DFT results

## gaseous W(CO)5(PMe3)⁻, doublet, anion of: pentacarbonyl(trimethylphosphine)tungsten
ωB97X-D3(BJ) results
remark: more diffuse functions might bind the anion more
shortest central atom–ligand distance d(W–C): 2.008 Å
max. central atom-ligand distance d(W-C): 2.042 Å
W–P interatomic distance: 2.548 Å
smallest C–W–C bond angle: 90 deg
maximum C–W–C valence angle: 177 deg
min ∠C-W-P: 87 deg